When Hg2Sb2O7 (C2/c) is calculated with r2SCAN meta-GGA, the volume per atom is 13 Å³ per atom.

We ran r2SCAN meta-GGA on Pd5TlAs (P4/mmm) and found that its lowest principal value of ρe-ph at 300 K from the r2SCAN functional is 11.63 micro-ohm cm, its r2SCAN electrical resistivity anisotropy ratio (max/min) is 1.43, its phonon contribution to the resistivity at 77 K (Ziman formula, r2SCAN meta-GGA) is 2.76 micro-ohm cm, its temperature coefficient of resistivity (TCR) due to electron-phonon scattering at 300 K, calculated with r2SCAN is 0.350 % per K, its r2SCAN Drude scattering time τ at 300 K is 33.3 fs and its plasma energy ħω_p (r2SCAN) is 3.17 eV.

We ran r2SCANh on Mo₃ZnTe₄ (P1, no. 1) and found that its ΔEf is -0.3 eV per atom.

We ran DFT (PBEsol) on the (101̄0) facet of Mo₂V₂Sc₃CaC₈ (P3m1, no. 156) and found that its γ_surf is 2.1 J m⁻².

When Ag3SbS4 (Pnma) (no spin) is calculated with r2SCAN+rVV10, the calculated VBM–CBM gap is 0.5 eV.

When Zn₄RuPr₂ (P4/nmm, no. 129) is calculated with r2SCAN meta-GGA, the ΔEf is -0.4 eV per atom.

When SnTl₂Br₆ (Fm3̄m, no. 225) is calculated with r2SCAN with the gap of HSE06, with independent particles, the imaginary refractive index k of the film at 193 nm is 1.58 and the Re(ñ) of the film at 193 nm is 2.84.

When SnNb₂Ta (Ama2, no. 40) (spin-orbit: if heavy) is calculated with Eliashberg theory (on r2SCAN's linear response, with PBEsol's spin-orbit correction), the isotropic Eliashberg Tc is 16.4 K, the superconducting transition temperature from anisotropic Eliashberg theory in r2SCAN, including any correction for spin-orbit coupling is 17.4 K, the λ is 1.55, the logarithmic moment ω_log of the Eliashberg spectral function at the r2SCAN level, after any spin-orbit correction is 12.0 meV, the Sommerfeld constant from r2SCAN with any spin-orbit coupling correction included is 28.22 mJ/(mol K²) and the clean-limit λL (r2SCAN, SOC-corrected where applicable) is 97 nm. In the lab, SnNb2Ta (Pm-3n) shows a superconducting temperature of 16.4 K.

We ran r2SCAN+rVV10 on the (001) facet of SnBa₃S (Pnma, no. 62) and found that its γ_surf is 0.6 J m⁻².

When Li3Nb3MoRu4Ge4 (R3m) is calculated with HSE06 hybrid DFT, the calculated min. direct gap is 0.69 eV and the energy above the convex hull of competing phases is 14 meV per atom.

We ran HSE06, intrinsic part, bands filled at 300 K on IrGaGe (P4mm) and found that its σSH (HSE06) is 708 ħ/e S/cm and its collinear spin Hall conductivity from HSE06 with spins parallel to the spin current is 6 ħ/e S/cm.

When ordered Mg₀.₂₅Hg₀.₇₅S (I4̄2m, no. 121) (temperature: 900, bands: hse06, carriers: electrons, doping: 19) is calculated with r2SCAN's bands fitted to HSE06's (with spin-orbit coupling), the Eg of the adopted band structure in HSE06 with spin-orbit interaction is 1.38 eV.

When the (101̄1) facet of Ca₂BaP₂ (P3̄m1, no. 164) is calculated with r2SCAN+rVV10, the γ_surf is 0.6 J m⁻².

When Ga₄Pd₅O₁₆ (C2/m, no. 12) is calculated with r2SCAN meta-GGA, the G is 34 GPa and the Young's modulus E is 87 GPa.

When MnO₂ (Pbcn, no. 60) is calculated with r2SCAN+U, the net magnetic moment μ is 0.0 Bohr magnetons per atom.

We ran r2SCAN+rVV10, from the optical spectrum on V₂Se (P4/nmm, no. 129) and found that its free-carrier plasma energy is 2.23 eV.

When the (100) facet of ordered Ga₀.₂₅Al₀.₇₅As (P4̄3m, no. 215) is calculated with r2SCAN meta-GGA, the γ_surf is 1.2 J m⁻².

When Re₄Ta₃Ti (Im3̄m, no. 229) is calculated with r2SCAN meta-GGA, the calculated VBM–CBM gap is 0.0 eV.

When Ga₂MgO₄ (P2₁3, no. 198) is calculated with G0W0@r2SCAN, the lowest direct r2SCAN+G0W0 bandgap is 5.47 eV and the r2SCAN-based G0W0 direct–fundamental gap difference is 0.04 eV.

We ran r2SCAN meta-GGA on Ti₅Ca₄N₉ (C2/m, no. 12) and found that its ρ is 4.11 g/cc, its energy above the convex hull of competing phases is 30 meV per atom, its E_coh is 5.80 eV per atom and its electronic DOS g(EF) is 0.15 per eV per atom.

We ran r2SCAN+rVV10 on MoTeCl₃O₂F₃ (Cm, no. 8) and found that its ΔEf is -1.8 eV per atom.

We ran r2SCAN meta-GGA on ReMo₂WK₂O₁₂ (R3̄m, no. 166) and found that its volume per atom is 13 Å³ per atom.

When the (202̄1) facet of Sn₄In (P6/mmm, no. 191) is calculated with r2SCAN meta-GGA, the workfunction is 4.2 eV.

We ran HSE06 hybrid DFT on VSi₂N₄ (P6₃/mmc, no. 194) and found that its calculated min. direct gap is 0.35 eV.

When PtMn₂O₆ (P2₁2₁2, no. 18) is calculated with r2SCAN+U, the volume per atom is 10 Å³ per atom.

When AlCuSi₂As₄ (P4̄2c, no. 112) is calculated with r2SCAN meta-GGA, the largest principal value of the r2SCAN BTE lattice thermal conductivity tensor at 300 K is 30.68 W/(m K).

When B4O3N2 (P1) is calculated with r2SCAN+rVV10, the G is 63 GPa and the Young's modulus E is 156 GPa.

We ran r2SCAN meta-GGA on Ca₈Li₂O₉ (P3̄m1, no. 164) and found that its bulk modulus B0 is 113 GPa.

When LiNbWO6 (R3) is calculated with r2SCAN meta-GGA, the hydrostatic piezoelectric strain constant is 10.3 pC/N, the lowest eigenvalue of the piezoelectric strain tensor d_3jk (field along polar axis 3) is 0.3 pC/N, the maximum shear piezoelectric coefficient is 202.4 pC/N and the maximum thickness-shear electromechanical coupling coefficient k² is 71.9 %.

When the (211) facet of Be₃Ru (I4/mmm, no. 139) is calculated with r2SCAN meta-GGA, the workfunction is 4.7 eV.

When the (0001) facet of CoFe₃Si₄ (P3, no. 143) is calculated with DFT (PBEsol), the γ_surf is 2.6 J m⁻².

We ran DFT (PBEsol) on SrGe₃Si₄ (R3̄m, no. 166) and found that its ΔEf is -0.2 eV per atom.